Simulation summary

formula  method  remark  base-10 logarithm of the forward reaction rate constant in s⁻¹ at 200 °C  base-10 logarithm of the forward reaction rate constant in s⁻¹ at 300 °C  base-10 logarithm of the forward reaction rate constant in s⁻¹ at 400 °C  log10 of the site-normalized backward rate constant in s⁻¹ at unit coverages, 300 °C
the reaction SiIN(C(CH3)(NCH3))(CH3)* → SiN(C(CH3)(NCH3))(CH3)* + I* on Si-terminated NiSi2(111)  harmonic transition-state theory on optB88-vdW//rev-vdW-DF2  the same calculation in rev-vdW-DF2 missed its lab check on barriers  9.9  10.3  10.6  9.8